Calculated properties

Compound & Symmetry & Theory & Result \\
\hline
tetragonal HgBeS$_{2}$ & No. 122 & r²SCAN & hydrostatic piezoelectric charge coefficient 0.0 pC/N; largest shear piezoelectric strain constant 8.05 pC/N; maximum thickness-shear electromechanical coupling coefficient k² 2.5 % \\
beta-lithium phosphate & - & r²SCAN & hydrostatic piezoelectric charge coefficient 0.2 pC/N; minimum principal converse piezoelectric coefficient d with the field along the polar axis -3.34 pC/N; largest shear piezoelectric strain constant 8.2 pC/N; maximum thickness-shear electromechanical coupling coefficient k² 6.7 % \\
orthorhombic Cd$_{4}$ZnS$_{5}$ & No. 36 & r²SCAN & hydrostatic piezoelectric charge coefficient 0.1 pC/N; minimum principal converse piezoelectric coefficient d with the field along the polar axis -4.32 pC/N; largest shear piezoelectric strain constant 12.0 pC/N; maximum thickness-shear electromechanical coupling coefficient k² 4.2 % \\
chalcopyrite lithium indium telluride & - & r2SCAN+rVV10 & hydrostatic piezoelectric charge coefficient 0.0 pC/N; largest shear piezoelectric strain constant 4.68 pC/N; maximum thickness-shear electromechanical coupling coefficient k² 0.3 % \\
trigonal MgZn$_{7}$O$_{8}$ & No. 156 & r2SCAN+rVV10 & hydrostatic piezoelectric charge coefficient 0.4 pC/N; minimum principal converse piezoelectric coefficient d with the field along the polar axis -6.5 pC/N; largest shear piezoelectric strain constant 18.5 pC/N; maximum thickness-shear electromechanical coupling coefficient k² 17.6 % \\
Mg2AsN3 & Cmc21 & r²SCAN & hydrostatic piezoelectric charge coefficient 3.7 pC/N; minimum principal converse piezoelectric coefficient d with the field along the polar axis -6.2 pC/N; largest shear piezoelectric strain constant 17.0 pC/N; maximum thickness-shear electromechanical coupling coefficient k² 17.1 % \\
hexagonal LuGaO$_{3}$ & No. 185 & r²SCAN & hydrostatic piezoelectric charge coefficient 0.079 pC/N; minimum principal converse piezoelectric coefficient d with the field along the polar axis -0.2 pC/N; largest shear piezoelectric strain constant 0.7 pC/N; maximum thickness-shear electromechanical coupling coefficient k² 0.1 % \\
Sm3GaS6 & Cmc21 & r²SCAN & hydrostatic piezoelectric charge coefficient 1.1 pC/N; minimum principal converse piezoelectric coefficient d with the field along the polar axis -1.15 pC/N; largest shear piezoelectric strain constant 3.1 pC/N; maximum thickness-shear electromechanical coupling coefficient k² 0.3 % \\
orthorhombic Mg$_{2}$GaPN$_{4}$ & No. 31 & r²SCAN & hydrostatic piezoelectric charge coefficient 0.1 pC/N; minimum principal converse piezoelectric coefficient d with the field along the polar axis -3.66 pC/N; largest shear piezoelectric strain constant 7.7 pC/N; maximum thickness-shear electromechanical coupling coefficient k² 7.7 % \\
orthorhombic magnesium germanium nitride & - & r²SCAN & hydrostatic piezoelectric charge coefficient 0.6 pC/N; minimum principal converse piezoelectric coefficient d with the field along the polar axis -3.8 pC/N; largest shear piezoelectric strain constant 8.3 pC/N; maximum thickness-shear electromechanical coupling coefficient k² 7.8 % \\